{"formula": "cleavage of the Si–Si bond in the Si cluster model Si(OH)3-SiH2SiH3 by HF in water", "case": "3 additional explicit water molecules, 1 M etchant, associative mechanism", "xc": "ωB97M-V/C-PCM//B3LYP-D4", "remark": "this method missed its lab check", "ΔG of the product complex vs. separated reactants (25 °C) [kJ/mol]": -109.9}
{"formula": "EtOH adsorbed on α-cristobalite SiO2(101) with 4.9 NH2 per nm²", "case": "adsorbed without dissociation, 0.61/nm²", "xc": "ωB97M-V//r2SCAN+rVV10", "remark": "not checked against measurements; the surface is metastable, as it has a lower form", "adsorption energy E_ads (negative = exothermic) [eV]": -0.65}
{"formula": "amorphous ternary oxide containing indium and gallium in a mole ratio of 1 to 5", "case": "O atom (neighbours Ga at 1.83 Å (which has 4 O), Ga at 2.01 Å (5 O), In at 2.24 Å (5 O); 3.27 Å from the defect) at an O vacancy (charge 0; the missing O was bonded to 2 In and 2 Ga; nearest metals In at 2.0 Å, In at 2.0 Å, Ga at 2.1 Å, Ga at 2.5 Å and Ga at 3.1 Å)", "xc": "LAK with a full core hole on r2SCAN geometries", "remark": "such values missed their lab check; a learned potential made the glass", "O K-edge XANES onset shift (same atom, with defect minus without) [eV]": -0.48, "shift in the center of gravity of the O K-edge absorption relative to the same atom without the defect [eV]": 0.13}
{"formula": "SiH3N(CH3)2 adsorbed on Si-terminated Mo3Si(110) precovered with 8.9 Cl per nm²", "case": "1.35 nm² cell", "xc": "RPBE//rev-vdW-DF2", "remark": "the same calculation in rev-vdW-DF2 missed its lab check on clean surfaces", "E_ads (negative if bound) [eV]": 0.11}